Calculated properties

We ran r2SCAN with HSE06 band edges on interstitial Ge in CdGeN2 [I-42d] (remark: further charges may be stable) and found that its unpaired electron number in the q = +4 state is 0.00, its unpaired electron number in the q = +3 state is 1 and its unpaired electron number in the q = +2 state is 0.00.
When a (011)-oriented Zn2Ca surface [Imma] (Ca termination above Zn) is calculated with r2SCAN meta-GGA, the γ_surf is 0.70 J m⁻².
When a (021)-oriented PdYSi surface [Pmmn] (Y4Pd2Si2 termination above Pd) is calculated with r2SCAN meta-GGA, the γ_surf is 1.23 J m⁻².
We ran r2SCAN with HSE06 band edges on P vacancy in FeSi4P4 [P1] (site 1a at 0.76 0.64 0.56, in the growth that favours it most) (remark: further charges may be stable) and found that its defect formation energy E^f for a mid-gap Fermi level is 2.61 eV.